Calculated properties

Task: estimate the r²SCAN result for oxygen replacing nitrogen (next to 6 W) in hexagonal W₃Ta₂CN₄ (space group P6̄m2, #187) (25% O doping).
Answer: a 2.894 Å, length of lattice vector c 16.52 Å, average of the 6 shortest interatomic distances from the doping site 2.419 Å and relative change in volume per atom 12.90 %

Q: What does GGA-PBE give for the orthorhombic ZnMgO₂(1 0 0) surface (space group Pmn2₁, #31) (9.8 Å thick layer)?
A: The valence band maximum below the vacuum level is 5.71 eV.